Computed values

MoNiMn<sub>2</sub>O<sub>6</sub> (space group R3)
functional: PBE+U
formation energy: -1.86 eV per atom

Zn<sub>2</sub>MgO<sub>3</sub> (space group P3m1)
functional: PBEsol
formation energy: -1.85 eV per atom

Na<sub>6</sub>CSe (space group P-6m2)
functional: AM05
remark: doubtful: it includes the strain energy of another functional's geometry
formation energy: 0.19 eV per atom

AlScLa<sub>2</sub>O<sub>6</sub> (space group P4/mmm)
functional: PBEsol
formation energy: -3.43 eV per atom

Cd<sub>2</sub>AsI (space group R3m)
functional: LDA
formation energy: -0.28 eV per atom

AlSc<sub>2</sub>YN<sub>4</sub> (space group I4/mmm)
functional: PET-OMat-S (machine-learned potential)
formation energy: -1.58 eV per atom

orthorhombic-I ZrO2 (space group Pbca)
functional: LDA
formation energy: -3.89 eV per atom
lab value: ZrO2 (phase not stated): formation enthalpy = -1095 kJ/mol, or -3.782 eV/atom (298 K)

Ga<sub>4</sub>Co<sub>8</sub>Fe<sub>3</sub>Sc (space group R-3m)
functional: PBE
formation energy: -0.27 eV per atom

Ge3Si3N8 (space group P-6)
functional: PET-OMAD-S (machine-learned potential)
formation energy: -0.72 eV per atom

ordered Ta<sub>0.25</sub>Nb<sub>0.75</sub>C (space group R-3m)
functional: PBEsol
formation energy: -0.65 eV per atom

Li2ClBr (space group P3m1)
functional: PBEsol
formation energy: -1.76 eV per atom

TaSn<sub>4</sub>Ge<sub>3</sub> (space group P3m1)
functional: PBE
formation energy: 0.42 eV per atom

Al<sub>2</sub>FeRu (space group P4/mmm)
functional: PBE
formation energy: -0.46 eV per atom

Mn<sub>2</sub>ScLaO<sub>6</sub> (space group P-3m1)
functional: PBE
remark: doubtful: it includes the strain energy of another functional's geometry
formation energy: -2.55 eV per atom

HfZrN (space group Pm)
functional: PET-OMat-S (machine-learned potential)
formation energy: -1.30 eV per atom

MoWNb<sub>2</sub>S<sub>8</sub> (space group Pmm2)
functional: MACE-MPA-0 (machine-learned potential)
remark: doubtful: it includes the strain energy of another functional's geometry
formation energy: -0.91 eV per atom

C<sub>5</sub>Si<sub>9</sub> (space group R3m)
functional: PBEsol
formation energy: 0.10 eV per atom

InGaSe2, sheet
functional: PBEsol
formation energy: -0.48 eV per atom

GeSc<sub>2</sub>Te<sub>4</sub> (space group I-4m2)
functional: rev-vdW-DF2
formation energy: -0.93 eV per atom

NiFe<sub>4</sub> (space group Fmmm)
functional: PBEsol
formation energy: 0.02 eV per atom

Zn<sub>2</sub>SnSeTe<sub>2</sub> (space group Cm)
functional: r2SCAN
formation energy: -0.40 eV per atom

NiMgTe<sub>2</sub> (space group P-4m2)
functional: revPBE
formation energy: -0.24 eV per atom

SnCsI<sub>2</sub>Br (space group Imma), Imma order
functional: r2SCAN
remark: doubtful: it includes the strain energy of another functional's geometry
formation energy: -1.28 eV per atom

Sn<sub>2</sub>ZrBa<sub>3</sub>O<sub>9</sub> (space group P4/mmm)
functional: vdW-DF2
remark: doubtful: it includes the strain energy of another functional's geometry
formation energy: -2.78 eV per atom